DFT results

| Crystal | Symmetry | Case | Functional | Atomic volume [Å^3/atom] |
|---|---|---|---|---|
| Pb3Hg2S4Te | R3m, rhombohedral | at 2 GPa | DFT (r2SCAN) | 25.0 |